At the PBE+D3 level, ordered AlSe0.75S0.25 [P3m1] (+2.4% biaxial strain in the (0001) plane) shows a theoretical smallest valence-to-conduction band gap at the same k-point of 1.595 eV.